According to r2SCAN, Fe5PdPt6 (Immm) has an energy of formation of -0.32 eV per atom.
According to r2SCAN, BaSn4Sr (P2/m) has an energy of formation of -0.65 eV per atom.
At the r2SCAN level, MgHg2SeTe2 (Immm) shows an energy of formation of -0.38 eV per atom.
According to HSE06, MoTaV8 (C2/m) (remark: doubtful: it includes the strain energy of another functional's geometry) has an energy of formation of -0.02 eV per atom.
At the LDA level, Au3Sc4Zn (P4/mmm) (remark: doubtful: it includes the strain energy of another functional's geometry) shows an energy of formation of -0.77 eV per atom.
According to SevenNet-l3i5 (machine-learned potential), FeNiPd2 (P2/m) has an energy of formation of 0.00 eV per atom.
According to vdW-DF3-opt2, As4GeS8 (F-43m) has an energy of formation of -0.25 eV per atom.
At the RPA@r2SCAN level, AgLaZn2 (Fm-3m) shows an energy of formation of -0.26 eV per atom.
According to BEEF-vdW, As4Cd2GeSi (P1) (remark: doubtful: it includes the strain energy of another functional's geometry) has an energy of formation of 0.01 eV per atom.
At the MACE-MPA-0 (machine-learned potential) level, Mn3Nb2Ta (I4/mmm) shows an energy of formation of -0.21 eV per atom.
At the PBEsol level, Ti3MoB4 (R-3m) shows an energy of formation of -0.43 eV per atom.
At the r2SCAN+D3(BJ) level, I7Nb3Te (P3m1) shows an energy of formation of -0.90 eV per atom.
At the r2SCAN level, ZrRuFeGe (F-43m) shows an energy of formation of -0.38 eV per atom.
At the optB88-vdW level, AuBr2Cs (P4/nmm) shows an energy of formation of -1.12 eV per atom.
According to r2SCAN+D3(BJ), NTeU (P4/nmm) has an energy of formation of -1.44 eV per atom.
According to PET-OMAD-S (machine-learned potential), LaLi2Si2 (P4/mmm) has an energy of formation of -0.46 eV per atom.